Calculated properties

Formula, System, Theory, Remark, "d(O_ads–Al_surf), shortest [Å]", "z(Mo, precursor) − z(top heavy atom, undisturbed layer) [Å]", net Bader charge of the adsorbed molecule [e]
a-Al2O3 slab with 7.2 surface OH per nm², "Mo(CO)6 adsorbed on a full inhibitor layer of butanoic acid (bound by nPrCOOH + OH* → C4H7O2* + H2O; 4.5 per nm²), less one molecule per cell,, 1.11 nm² cell", r²SCAN+rVV10, one patch of a glass that a learned potential made; the reference layer relaxed to a lower form; the slab has a lower form, 3.32, -0.2, -0.04